{"compound": "MgMnPd6", "space_group": "I4mm", "system": "(100) surface, 7.8 Å film", "method": "HSE06 hybrid DFT", "calculated band gap [eV]": 0.00}